First-principles data

We ran r2SCAN with semicore states on a Zn atom (bonded to 5 O at 1.96 to 2.15 Å) in low-density a-InGaZnO4 (ρ = 5.53 g/cm³) (undefected host, quenched structure no. 7) (remark: such values missed their lab check; a learned potential made the glass) and found that its QCC C_Q for Zn-67 is 15.9 MHz.